DFT results

1. K₆O₅S (space group P31m, No. 157): PBE+D2 (remark: doubtful: it includes the strain energy of another functional's geometry) formation energy -1.2 eV per atom